Calculations on an In atom (bonded to 5 O; 3.81 Å from the defect) at an O vacancy holding one H (charge +1; as H on metal; the missing O was bonded to 2 Ga and 1 Zn; nearest metals Ga at 1.7 Å, Zn at 1.8 Å, Ga at 2.8 Å, Zn at 3.4 Å and Ga at 3.7 Å) in amorphous InGaZnO4 of low density (5.24 g/cm³) with HSE06 on r2SCAN geometries (remark: such values missed their lab check, which had only other elements; a learned potential made the glass; the structure isn't a minimum in HSE06; includes a lasting rearrangement of the glass) yield a ¹¹⁵In C_Q of 163 MHz.